Computed values

Rb3As5O9 (P31m), on the lattice of Cs3As5O9; LDA; m_h* (harmonic average over directions): 1.909 m_e
SnGe2SiO8 (C2/m), -1% uniaxial strain along [001]; PBEsol; m_h* (harmonic average over directions): 1.339 m_e; E(ε) − E(0): 0.678 meV atom⁻¹; uniaxial stress σ (positive in tension): -1.984 GPa
Cu3TaAs2I2 (Cmm2), -1.5% biaxial strain in the (010) plane; r2SCAN; m_h* (harmonic average over directions): 0.433 m_e
HfSnO4 (P21/m); PBEsol; m_h* (harmonic average over directions): 1.847 m_e